{"compound": "tetragonal Ba1 Ca3 Sr2", "space_group": "No. 123", "system": "(100) in-plane biaxial strain of +1%", "method": "r²SCAN+D3(BJ)", "mean atomic volume [Å³ per atom]": 49.9}
{"compound": "orthorhombic Cl2 Ti1", "space_group": "No. 42", "method": "HSE06+D3", "remark": "doubtful", "m_e* [m_0]": 1.00}